formula & space group & system & functional & remark & result & lab value \\
\hline
delta-AuSn & P63/mmc & - & optB88-vdW & - & elastic tensor component C13 49.89 GPa; elastic tensor component C33 119.5 GPa; elastic tensor component C44 20.79 GPa; VRH Poisson's ratio 0.372; longitudinal acoustic velocity (polycrystalline average) 2.925 km/s; transverse acoustic velocity v_T in polycrystalline form 1.321 km/s & Poisson's ratio 0.3 (δ, polycrystal, resonance) \\
Cs2Sr2AsSb & P4mm & - & r²SCAN & - & elastic tensor component C13 11.90 GPa; elastic tensor component C33 28.44 GPa; elastic tensor component C44 4.15 GPa; VRH Poisson's ratio 0.302; longitudinal acoustic velocity (polycrystalline average) 2.663 km/s; transverse acoustic velocity v_T in polycrystalline form 1.418 km/s & - \\
AsB2N & No. 115 & - & GFN1-xTB (tight binding) & - & elastic tensor component C13 133.4 GPa; elastic tensor component C33 426.0 GPa; elastic tensor component C44 188.8 GPa; VRH Poisson's ratio 0.202; Vickers hardness predicted by an empirical model 26.58 GPa; longitudinal acoustic velocity (polycrystalline average) 9.780 km/s & - \\
NiAs-type palladium monotelluride & - & - & r²SCAN & - & elastic tensor component C13 78.02 GPa; elastic tensor component C33 150.1 GPa; elastic tensor component C44 15.43 GPa; VRH Poisson's ratio 0.414; longitudinal acoustic velocity (polycrystalline average) 3.826 km/s; transverse acoustic velocity v_T in polycrystalline form 1.466 km/s & - \\
HfNi2Y & No. 123 & - & SOGGA & - & elastic tensor component C13 90.57 GPa; elastic tensor component C33 179.7 GPa; elastic tensor component C44 32.77 GPa; VRH Poisson's ratio 0.345; longitudinal acoustic velocity (polycrystalline average) 4.304 km/s; transverse acoustic velocity v_T in polycrystalline form 2.091 km/s & - \\
GeH4I3N & No. 146 & - & rev-vdW-DF2 & doubtful: it relaxed to a cell whose proportions differ from the given one's by over 8% & elastic tensor component C13 7.41 GPa; elastic tensor component C33 9.43 GPa; elastic tensor component C44 6.33 GPa; median ħω of optical transitions 3.141 eV; VRH Poisson's ratio 0.279 & - \\
GeS3Tl & No. 162 & - & r²SCAN+D3(BJ) & - & elastic tensor component C13 9.38 GPa; elastic tensor component C33 33.14 GPa; elastic tensor component C44 6.44 GPa; VRH Poisson's ratio 0.292 & - \\
CHf2 & No. 164 & lattice fixed to that of Ta2C & r²SCAN & - & elastic tensor component C13 149.7 GPa; elastic tensor component C33 463.9 GPa; elastic tensor component C44 70.32 GPa; VRH Poisson's ratio 0.312; longitudinal acoustic velocity (polycrystalline average) 5.274 km/s; transverse acoustic velocity v_T in polycrystalline form 2.756 km/s & - \\
AlNb2Ta & No. 123 & - & WC & - & elastic tensor component C13 123.9 GPa; elastic tensor component C33 263.7 GPa; elastic tensor component C44 68.13 GPa; VRH Poisson's ratio 0.326; longitudinal acoustic velocity (polycrystalline average) 5.259 km/s; transverse acoustic velocity v_T in polycrystalline form 2.670 km/s & - \\
Al3Fe2RhTa3 & No. 189 & lattice fixed to that of Hf3RhFe2Al3 & GGA-PBEsol & - & elastic tensor component C13 128.6 GPa; elastic tensor component C33 158.7 GPa; elastic tensor component C44 99.01 GPa; maximum local spin moment 0.660 μB; VRH Poisson's ratio 0.320; longitudinal acoustic velocity (polycrystalline average) 4.784 km/s & - \\
KHfS2 & R-3m & - & DFT-LDA & - & elastic tensor component C13 45.08 GPa; elastic tensor component C33 119.6 GPa; elastic tensor component C44 50.36 GPa; VRH Poisson's ratio 0.244; longitudinal acoustic velocity (polycrystalline average) 4.784 km/s; transverse acoustic velocity v_T in polycrystalline form 2.784 km/s & - \\
S5SeW3 & No. 156 & - & GFN1-xTB (tight binding) & doubtful: it relaxed to a cell whose proportions differ from the given one's by over 8% & elastic tensor component C13 15.07 GPa; elastic tensor component C33 76.68 GPa; elastic tensor component C44 15.82 GPa; VRH Poisson's ratio 0.233 & - \\
CCr4SZn2 & No. 164 & - & r²SCAN & not the ground state; doubtful: it relaxed to a cell whose proportions differ from the given one's by over 8% & elastic tensor component C13 44.12 GPa; elastic tensor component C33 175.9 GPa; elastic tensor component C44 68.09 GPa; maximum local spin moment 3.009 μB; VRH Poisson's ratio 0.211; longitudinal acoustic velocity (polycrystalline average) 5.439 km/s & - \\
AsKMn & No. 129 & at a pressure of 4.5 GPa & GGA-PBEsol & - & elastic tensor component C13 29.83 GPa; elastic tensor component C33 49.75 GPa; elastic tensor component C44 15.73 GPa; maximum local spin moment 1.596 μB; VRH Poisson's ratio 0.299; longitudinal acoustic velocity (polycrystalline average) 4.028 km/s & - \\
1T-TiSeS & P3m1 & - & r²SCAN+rVV10 & - & elastic tensor component C13 11.12 GPa; elastic tensor component C33 40.60 GPa; elastic tensor component C44 12.81 GPa; VRH Poisson's ratio 0.221 & - \\
AgCu2Ga & No. 123 & lattice fixed to that of AuCu2Ag & HSE & - & elastic tensor component C13 82.89 GPa; elastic tensor component C33 89.07 GPa; elastic tensor component C44 59.05 GPa; VRH Poisson's ratio 0.373; longitudinal acoustic velocity (polycrystalline average) 3.685 km/s; transverse acoustic velocity v_T in polycrystalline form 1.657 km/s & - \\
Al4As3Ga2P3 & No. 156 & - & GAM & - & elastic tensor component C13 26.76 GPa; elastic tensor component C33 157.8 GPa; elastic tensor component C44 38.68 GPa; VRH Poisson's ratio 0.226; Vickers hardness predicted by an empirical model 7.051 GPa; longitudinal acoustic velocity (polycrystalline average) 6.133 km/s & - \\
ordered Cd0.8Mg0.2S & No. 119 & - & GGA-PBEsol & - & elastic tensor component C13 54.35 GPa; elastic tensor component C33 71.96 GPa; elastic tensor component C44 26.13 GPa; VRH Poisson's ratio 0.368; longitudinal acoustic velocity (polycrystalline average) 4.412 km/s; transverse acoustic velocity v_T in polycrystalline form 2.013 km/s & - \\
AgCoSn2 & No. 164 & - & vdW-DF & - & elastic tensor component C13 49.31 GPa; elastic tensor component C33 105.2 GPa; elastic tensor component C44 32.27 GPa; VRH Poisson's ratio 0.333; longitudinal acoustic velocity (polycrystalline average) 3.555 km/s; transverse acoustic velocity v_T in polycrystalline form 1.778 km/s & - \\
BeCd3S2Se2 & R3m & - & GGA-PBEsol & - & elastic tensor component C13 44.41 GPa; elastic tensor component C33 117.4 GPa; elastic tensor component C44 15.87 GPa; VRH Poisson's ratio 0.359; longitudinal acoustic velocity (polycrystalline average) 4.128 km/s; transverse acoustic velocity v_T in polycrystalline form 1.934 km/s & - \\
Cs2ScSe4Y & No. 164 & - & GGA-PBEsol & - & elastic tensor component C13 24.18 GPa; elastic tensor component C33 81.88 GPa; elastic tensor component C44 25.03 GPa; VRH Poisson's ratio 0.254; longitudinal acoustic velocity (polycrystalline average) 3.781 km/s; transverse acoustic velocity v_T in polycrystalline form 2.171 km/s & - \\
CaCu2Ga & No. 166 & - & HSE & - & elastic tensor component C13 15.95 GPa; elastic tensor component C33 77.94 GPa; elastic tensor component C44 16.34 GPa; VRH Poisson's ratio 0.262; longitudinal acoustic velocity (polycrystalline average) 4.399 km/s; transverse acoustic velocity v_T in polycrystalline form 2.497 km/s & - \\
ordered Al0.5Ga0.5N & No. 156 & - & GGA-PBEsol & - & elastic tensor component C13 97.74 GPa; elastic tensor component C33 382.9 GPa; elastic tensor component C44 97.50 GPa; VRH Poisson's ratio 0.259; Vickers hardness predicted by an empirical model 17.05 GPa; longitudinal acoustic velocity (polycrystalline average) 8.551 km/s & - \\
Al4CoPt2 & No. 123 & - & HISS & - & elastic tensor component C13 124.9 GPa; elastic tensor component C33 232.6 GPa; elastic tensor component C44 87.61 GPa; maximum local spin moment 1.721 μB; VRH Poisson's ratio 0.298; longitudinal acoustic velocity (polycrystalline average) 5.418 km/s & - \\
Fe6GaTl & No. 123 & - & GGA-PBEsol & - & elastic tensor component C13 159.1 GPa; elastic tensor component C33 214.7 GPa; elastic tensor component C44 119.6 GPa; maximum local spin moment 2.463 μB; VRH Poisson's ratio 0.325 & - \\
KNbO4Rb2 & No. 121 & - & GGA-PBEsol & - & elastic tensor component C13 28.17 GPa; elastic tensor component C33 51.85 GPa; elastic tensor component C44 9.16 GPa; VRH Poisson's ratio 0.371; longitudinal acoustic velocity (polycrystalline average) 3.653 km/s; transverse acoustic velocity v_T in polycrystalline form 1.654 km/s & - \\
CdZnSe2 & P4/mmm & - & GGA-PBEsol & - & elastic tensor component C13 50.70 GPa; elastic tensor component C33 125.3 GPa; elastic tensor component C44 29.82 GPa; VRH Poisson's ratio 0.313; longitudinal acoustic velocity (polycrystalline average) 4.189 km/s; transverse acoustic velocity v_T in polycrystalline form 2.186 km/s & - \\
Hf2Mn & No. 139 & - & r²SCAN & - & elastic tensor component C13 77.46 GPa; elastic tensor component C33 213.6 GPa; elastic tensor component C44 39.95 GPa; VRH Poisson's ratio 0.326; longitudinal acoustic velocity (polycrystalline average) 3.963 km/s; transverse acoustic velocity v_T in polycrystalline form 2.014 km/s & - \\
MoVS2Se2 & P-6m2 & - & r²SCAN+D3(BJ) & - & elastic tensor component C13 12.68 GPa; elastic tensor component C33 48.72 GPa; elastic tensor component C44 14.64 GPa; maximum local spin moment 0.996 μB; VRH Poisson's ratio 0.219 & - \\
Fe2Mn3Nb & No. 123 & - & GGA-PBEsol & - & elastic tensor component C13 183.2 GPa; elastic tensor component C33 349.2 GPa; elastic tensor component C44 78.99 GPa; maximum local spin moment 1.991 μB; VRH Poisson's ratio 0.345; longitudinal acoustic velocity (polycrystalline average) 6.277 km/s & - \\
Ni2PdTi & No. 123 & - & r²SCAN & - & elastic tensor component C13 162.6 GPa; elastic tensor component C33 293.1 GPa; elastic tensor component C44 131.4 GPa; VRH Poisson's ratio 0.292; longitudinal acoustic velocity (polycrystalline average) 6.148 km/s; transverse acoustic velocity v_T in polycrystalline form 3.330 km/s & - \\
AsPd2Te & No. 187 & - & HSE & - & elastic tensor component C13 95.04 GPa; elastic tensor component C33 172.6 GPa; elastic tensor component C44 17.94 GPa; VRH Poisson's ratio 0.427; longitudinal acoustic velocity (polycrystalline average) 4.058 km/s; transverse acoustic velocity v_T in polycrystalline form 1.451 km/s & - \\